Computed values

A15 niobium-tin was studied in HSE06, where its N(E) within ~0.4 eV of EF equals 0.949 states/eV per atom.
The (010) surface of ZrPt4Pd (Cmcm) (5.9 Å film) was studied in PBEsol, where its surface energy σ equals 2.5 J/m^2.
La6Ge2Te3S (P-1) was studied in WC, where its N(E) within ~0.4 eV of EF equals 0.398 states/eV per atom.
Within optPBE-vdW, PdPtNi2GeTi (P4mm) (remark: doubtful: the average over energy may be far from the value at the Fermi level itself, and can even change the other way) is found to have a N(E) within ~0.4 eV of EF of 0.517 states/eV per atom.
The Ta_Zr defect in Ru3ZrC (Pm-3m) (1 out of 8) was studied in MACE-MPA-0 (machine-learned potential), where its substitution energy equals 0.8 eV.
Within vdW-DF-cx, the neutral V_Cd defect (next to 4 Te) in Cd3Mg3STe5 (P3m1) (48-atom cell, μi = μi(pure element)) (remark: doubtful: it includes the strain energy of another functional's geometry) is found to have a defect formation energy of 2.3 eV.
Within r2SCAN, Pd2HfMg (P6_3/mmc) is found to have a N(E) within ~0.4 eV of EF of 0.561 states/eV per atom.
Within LDA, a neutral As interstitial in Ga4N2PAs (Cm) (32-atom cell, from the pure elements) (remark: doubtful: it includes the strain energy of another functional's geometry) is found to have a defect formation energy of 2.2 eV.
The neutral Nb_Co defect in NiCoRuNb (Pmmm) (32-atom supercell) was studied in r2SCAN, where its N(E) within ~0.4 eV of EF equals 0.668 states/eV per atom, its spin polarisation of the electronic states near the Fermi level equals -14.29 %, its total magnetization of the cell equals 8.311 Bohr magnetons and its largest atomic spin magnetic moment equals 1.444 Bohr magnetons.
A thin (001)-oriented layer of AlBiO3 (thickness ≈ 10 Å, indices referred to the ordered cell, Ga substituted for the outermost Bi) was studied in PBEsol, where its theoretical smallest direct gap equals 2.253 eV.
Within r2SCAN, the neutral Vac_Pd defect (14-fold site) in Pd4V3 (P6/mmm) (28-atom cell, Pd-rich growth conditions) is found to have a defect formation energy of 2.1 eV.
The Si_Ge defect (5-fold site) in NiCuLaGe2 (Cmme) (1 out of 12) was studied in r2SCAN+SOC, where its N(E) within ~0.4 eV of EF equals 0.415 states/eV per atom.
TaNb3Pt4Si4 (Pm) was studied in OFR2, where its N(E) within ~0.4 eV of EF equals 0.548 states/eV per atom.
Within r2SCAN, a neutral N interstitial in Ta3MoS6Se2 (Imm2) (24-atom cell) is found to have a N(E) within ~0.4 eV of EF of 0.310 states/eV per atom.
Within r2SCAN+D3(BJ), Ga2Te2S3 (C2/m) is found to have a bulk modulus K of 23 GPa.
Within mTASK, the ZnBeS2 (0 1 0) surface (Pmc2_1) (6.3-Å-thick slab) is found to have a theoretical smallest direct gap of 5.027 eV.